First-principles data

Formula	Space group	System	Theory	Remark	γ$_{surf}$ [J m-2]
(0001)-oriented rhombohedral TaMo$_6$ surface	R$\bar{3}$m	6.4 Å film	EAM (force field)	-	2.67
tetragonal URh2Ge2	P4/nmm, No. 129	(100) surface, film thickness 6.2 Å	rVV10	not the ground state; doubtful: it includes the strain energy of another functional's geometry	1.48
(11$\bar{2}$0)-oriented rhombohedral ZrHgS$_2$ surface	R$\bar{3}$m	5.4 Å film	PET-MAD-S 1.6 (machine-learned potential)	-	0.73
(11$\bar{2}$0)-oriented rhombohedral AuInSn$_2$ surface	R3m	8.7 Å film	DFT-r2SCAN	-	0.41
Hf2ZnC	R-3m	(11-20) surface, 6.5 Å film	DFT (LDA)	doubtful: it includes the strain energy of another functional's geometry	2.79
(110)-oriented cubic LaYRuPd surface	F$\bar{4}$3m	4.9 Å film	DFT-PBEsol	-	0.95
La6CO5	C2/m	(010) surface, 16.4 Å film	DFT-r2SCAN	-	1.11
(110)-oriented orthorhombic La$_2$OSe$_2$ surface	Cmc2$_1$	4.0 Å film	SevenNet-0 (machine-learned potential)	-	0.57